tetragonal uranium silicide (U3Si) in P42/mmc, no. 131 | DFT (r2SCAN) (remark: the magnetic order is undecided) | maximum magnetic moment on an individual atom: 1.69 μ_B | saturation magnetic polarisation Js: 0.45 T | spin polarization ratio at the Fermi energy (absolute value): 17 % | energetic preference for ferromagnetism over the lowest-lying alternative ordering: 43 meV per magnetic atom
Ni2Fe10O15(SeO3)2 in R32 | r2SCAN+U+rVV10 | maximum magnetic moment on an individual atom: 3.88 μ_B | saturation magnetic polarisation Js: 0.00 T | energetic preference for ferromagnetism over the lowest-lying alternative ordering: -221 meV per magnetic atom
cubic cesium manganese tin chloride (Cs2MnSnCl6) in Fm-3m, no. 225 | hybrid DFT (HSE06) | maximum magnetic moment on an individual atom: 4.50 μ_B | saturation magnetic polarisation Js: 0.00 T | energetic preference for ferromagnetism over the lowest-lying alternative ordering: -4 meV per magnetic atom
monoclinic Fe3O4(OH)·2H2O in Cc, no. 9 | r2SCAN+U+rVV10 | maximum magnetic moment on an individual atom: 3.91 μ_B | saturation magnetic polarisation Js: 0.00 T | energetic preference for ferromagnetism over the lowest-lying alternative ordering: -200 meV per magnetic atom